DFT results

At the r²SCAN level, the TaPt₂(001) surface (space group #62) (8.5 Å film) shows a mean distance to the nearest neighbour of 2.604 Å, a distance between the film's outermost nuclei of 7.183 Å and a shortest distance between two atoms of 2.569 Å.
According to MACE-MPA-0 (machine-learned potential), a tin-on-gallium substitution (site 5 of 6) in Ga₆N₄PAs (space group #156) (1 in 18) has a substitution energy of 1.6 eV.